At the r²SCAN level, MgHg2Zn3Se6 (P3m1) shows a hole mass (harmonic mean over directions) of 0.288 m_e.

At the rVV10 level, Be2Si2PSb3 (C2) shows a hole mass (harmonic mean over directions) of 0.220 m_e.

According to r²SCAN+D4, Cs3Bi3Se5S (Cm) (remark: doubtful) has a hole mass (harmonic mean over directions) of 1.560 m_e.

According to LDA, Cd₂BeZnS₂Se₂ (Pm, #6) has a hole mass (harmonic mean over directions) of 0.330 m_e.

At the PBEsol level, FrAu2CuTe2 (C2/m) (remark: doubtful) shows a hole mass (harmonic mean over directions) of 0.454 m_e.

According to PBEsol, In₃Al₂P₄Sb (Imm2, #44) (remark: doubtful) has a hole mass (harmonic mean over directions) of 0.356 m_e.

According to r²SCAN, SbGaSO₆ (P312, #149) has a hole mass (harmonic mean over directions) of 0.468 m_e.

At the r²SCAN level, Zr₃PbO₈ (C222, #21) (remark: doubtful) shows a hole mass (harmonic mean over directions) of 3.046 m_e.

According to r²SCAN, BaInAlTe4 (P4/nbm) has a hole mass (harmonic mean over directions) of 0.758 m_e.

According to r²SCAN, Sr₄B₂O₆BrCl (P3m1, #156) has a hole mass (harmonic mean over directions) of 1.475 m_e.

At the r²SCAN+SOC level, Sr₄As₂BrI (R3̄m, #166) shows a hole mass (harmonic mean over directions) of 0.677 m_e.

At the r²SCAN level, CaMgSe2 (C2/m) shows a hole mass (harmonic mean over directions) of 0.447 m_e and a highest zone-centre vibration of the computed cell of 286.4 cm⁻¹.

According to r²SCAN+D3(BJ)-ATM, CsRb2AuC4N4 (Cc) (remark: doubtful) has a hole mass (harmonic mean over directions) of 7.955 m_e.

At the MS0 level, LiCuAl₂S₄ (I4̄, #82) (remark: doubtful) shows a hole mass (harmonic mean over directions) of 4.093 m_e.

According to r²SCAN+D4, RbNaCd₂P₂ (P4mm, #99) (remark: doubtful) has a hole mass (harmonic mean over directions) of 0.548 m_e.

At the r²SCAN level, CuHg₂AlSe₂S₂ (Fmm2, #42) shows a hole mass (harmonic mean over directions) of 0.209 m_e, a highest zone-centre vibration of the computed cell of 396.8 cm⁻¹ and an energy of mixing from CuHg2AlS4 and CuHg2AlSe4 in the I-42m structure of 6.705 meV/atom.